Formula; Space group; System; Method; Remark; Result; measured
Fe3Co3Pt2; #11; SL with (m, n) = (2, 2); WC; -; magnetic moment 1.66 Bohr magnetons per atom; -
YInO3; P63/mmc; -; GGA-PBEsol; -; electron band mass 0.33 mₑ; -
Mo3MnInSnC2; #156; SL with (m, n) = (1, 1); PET-OMat-S (machine-learned potential); -; E_f -0.02 eV per atom; -
YOs2; #227; -; v2-sregTM; -; density of states N(E) averaged over approximately E_F ± 0.4 eV 0.960 states/eV per atom; -
HfFeIr2Co2Al2; #115; -; HSE06 hybrid DFT; -; "density of states N(E) averaged over approximately E_F ± 0.4 eV 0.146 states/eV per atom; spin polarisation near the Fermi level 97.63 %; largest local magnetic moment (spin contribution) 3.461 Bohr magnetons"; -
alpha-AgGaO2; #166; -; r²SCAN+D4; -; theoretical E_g 1.08 eV; band gap 2.38 eV (α, delafossite)
VSe2H; -; ultrathin sheet; HSE06+D3; -; theoretical E_g 2.35 eV; -
Ti6TlInN2; #123; SL with (m, n) = (2, 2); GGA-PBEsol; -; volume per atom 14.3 Å^3/atom; -
L12 PtCo3; -; -; GGA-PBEsol; -; E_f -0.04 eV per atom; -
MnFe2Si; #123; -; TM; -; "density of states N(E) averaged over approximately E_F ± 0.4 eV 0.709 states/eV per atom; spin polarisation near the Fermi level -15.83 %; largest local magnetic moment (spin contribution) 2.227 Bohr magnetons"; -
CoSnPb; #125; SL with (m, n) = (2, 2); SevenNet-0 (machine-learned potential); -; "G_VRH 20.75 GPa; aggregate Young's modulus Y (VRH) 57.21 GPa; Poisson's ratio (Hill) 0.379; polycrystalline longitudinal elastic wave velocity v_l 3.169 km s⁻¹; v_t (polycrystal) 1.401 km s⁻¹; θ_D from the mean sound velocity 173.0 K"; -
BeMgCdSSe2; #31; SL with (m, n) = (2, 2); HSE06 hybrid DFT; -; theoretical E_g 2.85 eV; -
BaEuCu2Se2F2; #99; SL with (m, n) = (1, 1); GGA-PBEsol; -; "density of states N(E) averaged over approximately E_F ± 0.4 eV 0.970 states/eV per atom; spin polarisation near the Fermi level 98.13 %; largest local magnetic moment (spin contribution) 6.624 Bohr magnetons"; -
CaLaCu2Si4; #38; -; HSE06 hybrid DFT; -; E_f -0.50 eV per atom; -
Fe2Co2Al3Si; #123; SL with (m, n) = (4, 4); DFT-LDA; doubtful: it includes the strain energy of another functional's geometry; E_f -0.58 eV per atom; -
Ba2Ca2SeSTe2; Pm; 1 + 1 superlattice; PET-OMAD-S (machine-learned potential); -; "G_VRH 23.50 GPa; aggregate Young's modulus Y (VRH) 58.99 GPa; ω_max(Γ) of the simulation cell 204.1 cm^-1; Poisson's ratio (Hill) 0.255; polycrystalline longitudinal elastic wave velocity v_l 3.916 km s⁻¹; v_t (polycrystal) 2.246 km s⁻¹"; -